DFT results

- w-AlN, C(N)-Zr(Al), charge +1, spin 1/2, about C3v symmetry, nucleus: Al with 4 N at 1.89 to 1.90 Å, 2.87 Å from the atom with the most spin: DD-PBE0 on HSE06 geometries ²⁷Al CQ 1.75 MHz, Voronoi spin population of the atom -0.001 electrons